DFT results

GGA-PBE gives NbVZn6 in P4/mmm (biaxially strained by +1.5% in the (001) plane) a unit cell dimension a of 3.942 Å, a cell length c of 7.619 Å, a calculated density of 7.519 g/cm^3, a mean NN distance of 2.721 Å, a smallest first-neighbour distance of vanadium of 2.701 Å and a longest V bond length in the first coordination shell of 2.787 Å.

RPBE predicts that Pb3SSe5Zn3 in P3m1 has a directional harmonic mean hole mass ⟨1/m_h*⟩⁻¹ of 1.489 m_0.